DFT results

Within rev-vdW-DF2, CH$_2$ on the (110) surface of molybdenum precovered with 4.5 N(CH$_3$)$_2$ species per nm² (in-plane cell area 1.12 nm²) (remark: the layer rearranges into a higher form than its reference, and a lower one may exist) is found to have a minimum adsorbate–surface C–Mo distance of 2.17 angstrom, a minimum adsorbate–surface H–Mo distance of 1.92 angstrom and a longest C-H bond length in the adsorbate of 1.19 angstrom.